First-principles data

tetragonal CrFe₂Pt [P4/mmm]
functional: DFT-r2SCAN
Cr 3d partial density of states at the Fermi level per eV per Cr atom: 0.21
Fe 3d partial density of states at the Fermi level per eV per Fe atom: 0.45
Pt 5d partial density of states at the Fermi level per eV per Pt atom: 0.090

tetragonal Ba₈Ag [I4/mmm]
functional: DFT-r2SCAN
Ba 5d partial density of states at the Fermi level per eV per Ba atom: 0.70
Ag 4d partial density of states at the Fermi level per eV per Ag atom: 0.016

LaRu2Zn3 [P6/mmm]
functional: DFT-r2SCAN
La 5d partial density of states at the Fermi level per eV per La atom: 0.61
La 4f partial density of states at the Fermi level per eV per La atom: 0.079
Ru 4d partial density of states at the Fermi level per eV per Ru atom: 1.15
Zn 3d partial density of states at the Fermi level per eV per Zn atom: 0.018

monoclinic LaNb₂O₆ [C2/m]
functional: DFT-r2SCAN
La 5d partial density of states at the Fermi level per eV per La atom: 0.008
La 4f partial density of states at the Fermi level per eV per La atom: 0.003
Nb 4d partial density of states at the Fermi level per eV per Nb atom: 0.25
O 2p partial density of states at the Fermi level per eV per O atom: 0.025

orthorhombic TbPtSn [Pnma]
functional: DFT-r2SCAN
Tb 5d partial density of states at the Fermi level per eV per Tb atom: 0.58
Pt 5d partial density of states at the Fermi level per eV per Pt atom: 0.20
Sn 5s partial density of states at the Fermi level per eV per Sn atom: 0.032
Sn 5p partial density of states at the Fermi level per eV per Sn atom: 0.38

monoclinic FeAuO [Cm]
functional: DFT-r2SCAN
Fe 3d partial density of states at the Fermi level per eV per Fe atom: 1.07
Au 5d partial density of states at the Fermi level per eV per Au atom: 0.075
O 2p partial density of states at the Fermi level per eV per O atom: 0.10

orthorhombic Mg₂Ir₂Ge [Immm]
functional: DFT-r2SCAN
Ir 5d partial density of states at the Fermi level per eV per Ir atom: 0.51
Ge 4s partial density of states at the Fermi level per eV per Ge atom: 0.063
Ge 4p partial density of states at the Fermi level per eV per Ge atom: 0.30

orthorhombic La₂Cu₃Ge₅ [Ibam]
functional: DFT-r2SCAN
La 5d partial density of states at the Fermi level per eV per La atom: 0.30
La 4f partial density of states at the Fermi level per eV per La atom: 0.12
Cu 3d partial density of states at the Fermi level per eV per Cu atom: 0.10
Ge 4s partial density of states at the Fermi level per eV per Ge atom: 0.058
Ge 4p partial density of states at the Fermi level per eV per Ge atom: 0.29